{"compound": "M-phase (P21/c) HfO2 (001) film with 6 layers of metal ions and vacuum on both sides", "system": "2×1, bare, 1 Ce for Hf per cell (53 Å²), dopants in the cation layer just beneath the outermost one", "method": "LDA on r²SCAN+rVV10 geometries", "remark": "the same calculation in r2SCAN+rVV10 missed its lab check", "segregation energy from the film's middle (negative if favorable) [eV per Ce]": -0.132}
{"compound": "free-standing (101) slab of tetragonal (P42/nmc) ZrO2 with 6 cation layers", "system": "indexed on a 3.6 × 3.6 × 5.2 Å cell, clean surfaces, 1 Ce substituting for Zr per 45 Å² cell, dopants in the surface cation layer", "method": "one-shot HSE06 on r²SCAN+rVV10 orbitals and geometries", "remark": "the same calculation in r2SCAN+rVV10 missed its lab check", "segregation energy from the film's middle (negative if favorable) [eV per Ce]": -0.930}